Computed values

## NaInSe2 in P-3m1
HISS results
computed band gap: 2.3 eV

## Al₅CoNbTi in P4/mmm
r²SCAN results
density: 4.644 g/cm³
mean distance to the nearest neighbour: 2.666 Å
lattice constant a: 3.770 Å
lattice constant c: 8.419 Å
mean distance from the Co site to its 12 nearest neighbours: 2.723 Å

## Mo₃Ta₂ in Fmmm
TM results
formation energy: -0.1 eV per atom

## Zn5Se4Te in I-4m2, +1% biaxial strain in the (100) plane
HSEsol results
computed band gap: 1.9 eV

## KLiMgS₂ in I4̄m2
MACE-MPA-0+D3(BJ) (machine-learned potential) results
volume: 22 Å³ per atom

## beta1-Ni₃Si
HISS results
density of states within about 0.2 eV of the Fermi level: 0.327 states/eV per atom
mean Fermi velocity: 2.089 10⁵ m/s

## CdZn3Te4 in Pm
r²SCAN results
formation energy: -0.5 eV per atom

## InCrO2 in R-3m, +1.5% biaxial strain in the (11-20) plane
r²SCAN results
magnetic moment: 0.7 μB per atom

## BaTa2O6 in P4/mmm
MS2 results
remark: doubtful: it includes the strain energy of another functional's geometry
formation energy: -3.1 eV per atom

## As₂Cu₂Y in P3̄m1
AM05 results
density of states within about 0.2 eV of the Fermi level: 0.431 states/eV per atom

## AlLuO₆Y₂ in R3̄, +2% biaxial strain in the (10-10) plane, other dimensions held
r²SCAN results
remark: without LO-TO splitting
highest zone-center phonon: 658 cm⁻¹

## MnTe in I4̄m2
LDA+U results
magnetic moment: 0.0 μB per atom